GeCO4 [I-4]
functional: vdW-DF-cx
electron effective mass: 0.85 m0

Cd4Pb3S6Se [R3m]
functional: PBEsol
hole effective mass (harmonic mean over directions): 1.281 m0

MoTa8 [I4/mmm]
functional: EAM (force field)
compression modulus: 198 GPa

CoRuSi [P4/nmm]
functional: LDA
magnetic moment: 0.00 μB/atom

Sn2S3Se [C2/m]
functional: PET-OMat-S+D3(BJ) (machine-learned potential)
atomic volume: 23.5 Å3/atom

TiZr4LuGe4 [P4/m]
functional: r²SCAN
compression modulus: 121 GPa

Ga3NbMn4 [I4/mmm]
functional: PET-OMat-S (machine-learned potential)
Hill-averaged shear modulus GH: 49.00 GPa
E_VRH: 132.2 GPa
second-order elastic constant C11: 256.0 GPa
second-order elastic constant C12: 50.45 GPa
second-order elastic constant C13: 130.8 GPa
second-order elastic constant C33: 172.9 GPa

Rb3CoH6 [Fm-3m], +1.2% biaxial strain in the (111) plane
functional: B1WC
E_onset (α = 10 μm⁻¹): 5.628 eV
reflectance at 589 nm: 8.018 %
refractive index at 589 nm: 1.790
extinction coefficient k at 589 nm: 0.000
refractive index at 193 nm: 2.189
extinction coefficient k at 193 nm: 1.482

AlIn7Sb8 [Amm2], -2% uniaxial deformation along [010]
functional: r2SCAN0
calculated E_gap: 1.47 eV

marcasite-type nickel diarsenide, biaxially strained by +2.25% in the (001) plane
functional: optB88-vdW
density of states within about 0.2 eV of the Fermi energy: 0.420 states/eV per atom

Mg2Zn4SeTe5 [P3m1]
functional: PBEsol
calculated E_gap: 0.78 eV

AlIn3As2Sb2 [P-4m2], in the In3AlP2Sb2 lattice
functional: CAM-B3LYP
calculated lowest direct bandgap: 3.291 eV

Al6Ga2Ir [P-62m]
functional: mBEEF
density of states within about 0.2 eV of the Fermi energy: 0.296 states/eV per atom

Sn6Ag4AuCo [P-3m1]
functional: r²SCAN
E_form: 0.07 eV atom⁻¹

Tl3Co2Mn [P4/mmm]
functional: HSEsol
density of states within about 0.2 eV of the Fermi energy: 0.341 states/eV per atom
spin polarization near EF: -11.72 %
largest local magnetic moment (spin contribution): 4.632 μ_B

Zr3S5Se [P3m1]
functional: HSE06+D3(BJ)
remark: doubtful: it includes the strain energy of another functional's geometry
E_form: -1.58 eV atom⁻¹

Mn2VSi [P4/mmm]
functional: vdW-DF2
atomic volume: 12.0 Å3/atom

C22H16N2 [P2_1/c], at a pressure of 0.5 GPa
functional: vdW-DF
calculated E_gap: 1.99 eV

TiMo3WC5 [Amm2]
functional: PET-OMat-S (machine-learned potential)
E_form: -0.21 eV atom⁻¹

AgSr8N4 [R-3m]
functional: PET-OMAD-S (machine-learned potential)
atomic volume: 28.4 Å3/atom

GaMnNO [Pca2_1]
functional: PBE0
remark: not the ground state
largest local magnetic moment (spin contribution): 4.516 μ_B
median ħω of optical transitions: 9.642 eV

UAs [Pm-3m]
functional: PBEsol
compression modulus: 112 GPa
experimental value: bulk modulus = 121.6 GPa (8-coordinate, high-pressure phase)

Ru2Ir9Co [P4/mmm]
functional: LAK
magnetic moment: 0.20 μB/atom

PbTi3O [Pm-3m]
functional: SevenNet-0 (machine-learned potential)
E_form: -1.14 eV atom⁻¹

SbB3N4 [Amm2]
functional: PET-OMat-S (machine-learned potential)
atomic volume: 13.4 Å3/atom

Al2CaAs2 [R-3m]
functional: PBEsol
atomic volume: 22.9 Å3/atom

MgHg2STe2 [I-4m2]
functional: r²SCAN
E_form: -0.48 eV atom⁻¹

Bi2SeO6 [Ccce]
functional: r²SCAN
calculated E_gap: 2.68 eV

Mo2NbS3Te2Se [Cm]
functional: r2SCAN+D3(BJ)
avg. NN distance at the Mo site (6 neighbors): 2.511 Å

hcp argon [P6_3/mmc], at a pressure of 4 GPa
functional: r2SCAN+rVV10
hole effective mass (harmonic mean over directions): 1.696 m0

C6H6N4O2 [P-1], biaxially strained by +2% in the (100) plane
functional: HSE06+D3(BJ)
remark: doubtful
electron effective mass: 2.20 m0

GeBiSbTe4, ultrathin sheet
functional: PBEsol
remark: doubtful
ionization potential (IP): 5.13 eV